Simulation summary

Compound	Case	Functional	Remark	Barrier to domain-wall motion in the defect-free reference, same wall area [eV]
H dopant on the N sublattice at the (11-20)-plane 180° domain wall in wurtzite AlN	armchair inversion domain wall, charge state q = +2, areal defect density 1/(107 Å²), flat-wall motion	PBEsol on r²SCAN+rVV10 geometries	not checked against measurements	1.873
Ti dopant on the Al sublattice at the (21-30)-plane 180° domain wall in wurtzite AlN	IDB* domain wall, kink-to-kink distance 2½ cells, step carried by the kinks already present, charge state q = +1, planar defect density of 1 per 82 Å² of wall	HSE06 on r²SCAN+rVV10 geometries	not checked against measurements	1.011
substitutional magnesium at the Hf site in the 180° polarization domain wall lying on (010) in Pca2_1 Hf₀.₅Zr₀.₅O₂	same tetragonal pattern in both domains, no polar-layer offset, cation species alternating by plane along [001], defect charge -2, site (0, 0, 0) of the nonpolar parent cell, wall area per defect 53 Å², wall moving by the shift-inside path (O stays within its cation tetrahedron)	r²SCAN on r²SCAN+rVV10 geometries	not checked against measurements	0.158
paired Al_Hf and V_O at the 180° DW on (100) in o-HfO₂ (Pca2_1)	with the tetragonal pattern reversed and the polar layers in register, charge +1, defect at (0, 0, 0) and (0.25, -0.25, 0.25) of the non-polar parent's cell, 3-fold O site, one defect per 51 Å² of wall, wall moving with oxygen crossing the cation plane	PBEsol on r²SCAN+rVV10 geometries	not checked against measurements	0.103
substitutional yttrium at the Zr site in the 180° polarization domain wall lying on (010) in Pca2_1 ZrO₂	Pbca-like wall, tetragonal mode reversed, polar layers in registry, charge state -1, defect at (0, 0, 0) in the nonpolar parent cell, one defect per 54 Å² of wall, wall motion with O passing through the cation plane	PBEsol on r²SCAN+rVV10 geometries	not checked against measurements	0.650
a vacancy of O at the 180° domain wall on (010) in polar orthorhombic (Pca21) HfO2	with the tetragonal pattern kept and the polar layers in register, charge +2, defect at (0.25, 0.75, 0.25) of the non-polar parent's cell, 3-fold O site, one defect per 106 Å² of wall, wall moving with oxygen staying in its cation tetrahedron	r²SCAN+rVV10	not checked against measurements	0.523
paired Y_Hf and V_O at the 180° DW on (010) in o-Hf₀.₅Zr₀.₅O₂ (Pca2_1)	opposite sign of tetragonal distortion in the two domains, no polar-layer offset, local Pbca structure, cations layered along [001], defect of charge +1 at fractional coordinates (0, 0, 0) and (-0.25, -0.25, 0.25) of the paraelectric parent, 3-coordinated oxygen site, wall area 53 Å² per defect, oxygen crosses the cation plane as the wall moves	LDA on r²SCAN+rVV10 geometries	not checked against measurements	0.766
Ce in place of Al at the 180° domain wall on (10-10) in wurtzite AlN	the zigzag inversion boundary IDB*, charge +1, one defect per 93 Å² of wall, wall moving held flat	r²SCAN+rVV10	not checked against measurements	3.109
Si dopant on the Al sublattice at the (10-10)-plane 180° domain wall in wurtzite AlN	zigzag IDB*, +4% biaxial strain perpendicular to c, q = +1, 94 Å² of wall per defect, moving wall constrained to stay flat	LDA on r²SCAN+rVV10 geometries	not checked against measurements	1.817
V_O–Y_Hf defect associate at the (011) wall between head-to-tail 90° domains in polar Pca2₁ HfO₂	a twin that exchanges b and c, by the operation (a,c,b), charge +1, defect at (0, 0, 0) and (0.25, -0.25, -0.25) of the non-polar parent's cell, 3-fold O site, one defect per 74 Å² of wall, wall moving with oxygen staying in its cation tetrahedron	PBEsol on r²SCAN+rVV10 geometries	not checked against measurements	0.079
paired La_Hf and V_O at the 180° DW on (010) in o-Hf₀.₅Zr₀.₅O₂ (Pca2_1)	opposite sign of tetragonal distortion in the two domains, no polar-layer offset, local Pbca structure, cations layered along [001], defect of charge +1 at fractional coordinates (0, 0, 0) and (-0.25, -0.25, 0.25) of the paraelectric parent, 3-coordinated oxygen site, wall area 53 Å² per defect, oxygen crosses the cation plane as the wall moves	PBEsol on r²SCAN+rVV10 geometries	not checked against measurements	0.729
paired La_Zr and V_O at the 180° DW on (010) in o-ZrO₂ (Pca2_1)	sign change of the tetragonal order parameter at a locally Pbca wall, polar sheets in register, charge +1 defect at (x, y, z) = (0, 0, 0) and (0.25, -0.25, 0.25) of the nonpolar parent cell, 3-fold O site, one such defect every 54 Å² of wall, O crosses the metal plane during wall migration	r²SCAN on r²SCAN+rVV10 geometries	not checked against measurements	0.688
La in place of Hf paired with a vacancy of O at the 180° domain wall on (010) in polar orthorhombic (Pca21) HfO2	with the tetragonal pattern reversed and the polar layers in register, which is locally Pbca, charge +1, defect at (0, 0, 0) and (0.25, -0.25, -0.25) of the non-polar parent's cell, 3-fold O site, one defect per 53 Å² of wall, wall moving with oxygen crossing the cation plane	PBEsol on r²SCAN+rVV10 geometries	not checked against measurements	0.806
N in place of O at the 180° domain wall on (100) in polar orthorhombic (Pca21) ZrO2	with the tetragonal pattern kept and the polar layers in register, charge -1, defect at (0.25, 0.75, 0.25) of the non-polar parent's cell, 3-fold O site, one defect per 51 Å² of wall, wall moving with oxygen staying in its cation tetrahedron	PBEsol on r²SCAN+rVV10 geometries	not checked against measurements; depends on the cell's width	0.198
V_O at a (100) 180° domain wall in tetragonal BaTiO₃	under SrTiO₃ epitaxial constraint on a and b, charge state +2, defect at (0.5, 0, 0.5) in paraelectric-cell coordinates, wall area per defect 65 Å², wall advancing as a flat plane	PBEsol on r²SCAN+rVV10 geometries	not checked against measurements	0.307
substitutional hydrogen at the O site in the 180° polarization domain wall lying on (100) in Pca2_1 HfO₂	with the tetragonal pattern reversed and the polar layers in register, charge +1, defect at (0.25, 0.75, 0.25) of the non-polar parent's cell, 3-fold O site, one defect per 51 Å² of wall, wall moving with oxygen crossing the cation plane	PBEsol on r²SCAN+rVV10 geometries	not checked against measurements	0.103
substitutional silicon at the Hf site in the 180° polarization domain wall lying on (010) in Pca2_1 HfO₂	with the tetragonal pattern reversed and the polar layers in register, which is locally Pbca, at +1% biaxial strain across the polar axis, charge 0, defect at (0, 0, 0) of the non-polar parent's cell, one defect per 53 Å² of wall, wall moving with oxygen crossing the cation plane	LDA on r²SCAN+rVV10 geometries	not checked against measurements	0.855
Ca dopant on the Al sublattice at the (10-10)-plane 180° domain wall in wurtzite AlN	IDB*-type inversion domain wall (zigzag), defect in the -1 charge state, areal defect density 1/93 Å⁻², flat-wall migration	HSE06 on r²SCAN+rVV10 geometries	not checked against measurements	3.071
(B_Al, O_N) defect pair at the 180° domain wall parallel to (11-20) in hexagonal wurtzite AlN	armchair-type inversion boundary, defect complex of charge +1 at fractional coordinates (0.333, 0.667, 0) and (-0.333, 0.333, 0) of the nonpolar parent phase, one per 107 Å² of wall, flat-wall motion imposed	r²SCAN+rVV10	not checked against measurements	2.042
Sr dopant on the Al sublattice at the (10-10)-plane 180° domain wall in wurtzite AlN	IDB*-type inversion domain wall (zigzag), defect in the -1 charge state, areal defect density 1/93 Å⁻², flat-wall migration	HSE06 on r²SCAN+rVV10 geometries	not checked against measurements	3.071
O in place of N at the 180° domain wall on (21-30) in wurtzite AlN	an IDB* with a kink every 2½ cells, whose step moves those kinks, charge +1, one defect per 123 Å² of wall	r²SCAN on r²SCAN+rVV10 geometries	not checked against measurements	1.519
substitutional neodymium at the Hf site in the 180° polarization domain wall lying on (010) in Pca2_1 Hf₀.₅Zr₀.₅O₂	for a defect in the -1 charge state at (0, 0, 0) of the nonpolar parent cell, one per 53 Å² of wall, cation layers alternating along c, tetragonal distortion inverted, polar layers in registry, Pbca-like wall advancing as O moves through the cation plane	LDA on r²SCAN+rVV10 geometries	not checked against measurements	0.766
V_Pb at a (110) 180° domain wall in tetragonal PbTiO₃	strained to match SrTiO₃ in a and b, defect carrying charge -2 at (0, 0, 0) in units of the non-polar parent's lattice vectors, sheet density of one defect per 91 Å² of wall	r²SCAN on r²SCAN+rVV10 geometries	not checked against measurements	0.353
Gd in place of Hf paired with a vacancy of O at the 180° domain wall on (010) in polar orthorhombic (Pca21) Hf0.5Zr0.5O2	with the tetragonal pattern reversed and the polar layers in register, which is locally Pbca, cations ordered in planes that alternate along c, charge +1, defect at (0, 0, 0) and (0.25, -0.25, 0.25) of the non-polar parent's cell, 3-fold O site, one defect per 53 Å² of wall, wall moving with oxygen crossing the cation plane	LDA on r²SCAN+rVV10 geometries	not checked against measurements	0.766